Simulation summary

Compound; Space group; Case; Method; Remark; Result; observed
monoclinic In2Si2O7; #12; biaxial ε_∥ = -1%, (001) plane; CHGNet 0.3.0 (machine-learned potential); -; "energy relative to the unstrained cell 1.158 meV/atom; mean in-plane stress, positive in tension -1.625 GPa"; -
monoclinic Ir2Ni6GeSi3; #6; -; GGA-PBEsol; -; mean distance from the Ir site to its 13 nearest neighbours 2.631 Å; -
tetragonal CsYCr2O6; #123; -; PET-OMat-S (machine-learned potential); -; volume 12 Å³/atom; -
orthorhombic Cd2ZnS2Se; #44; biaxial ε_∥ = -0.8%, (010) plane; GGA-PBE; doubtful; static permittivity 11; -
InGaSeTe; R3m; -3% biaxial strain in the (0001) plane; SevenNet-0+D3(BJ) (machine-learned potential); -; lowest optical phonon at the zone centre (negative if imaginary) 29.22 cm⁻¹; -
2H-GaAs; -; -; GGA-PBEsol; -; "longitudinal speed of sound in a polycrystal 4.901 km/s; transverse speed of sound in a polycrystal 2.803 km/s; elastic Debye temperature 325.9 K"; "GaAs (F-43m): longitudinal speed of sound 5.09 km/s (298 K), transverse speed of sound 3.35 km/s (single crystal, 300 K, piezoelectrically active shear mode); GaAs (cubic, F-43m): Debye temperature 344 K"
BaTiS3; P3m1; -; GGA-PBEsol; -; energy of formation -1.4 eV/atom; -
tetragonal Co2Cu; #140; -; SCAN; -; "density of states within about 0.2 eV of the Fermi level 0.763 states/eV per atom; spin polarisation near the Fermi level -62.46 %; largest spin moment on one atom 1.927 μB"; -
tetragonal Pb2WMoO8; #82; -; HSE06@PBE; doubtful: the step to a band edge, which was taken from another method's bands, may not hold here; calculated band gap 4.3 eV; -
orthorhombic Ag5PS4I2; #38; +2% biaxial strain parallel to (001), zero out-of-plane strain; GGA-PBEsol; -; calculated band gap 0.9 eV; -
tetragonal Hf2GeSiO8; #82; -; MS2; doubtful: it includes the strain energy of another functional's geometry; energy of formation -3.0 eV/atom; -
cubic Ga3AlN4; #215; +1.6% biaxial strain parallel to (001), zero out-of-plane strain; GGA-PBEsol; -; lowest optical phonon at the zone centre (negative if imaginary) 187.1 cm⁻¹; -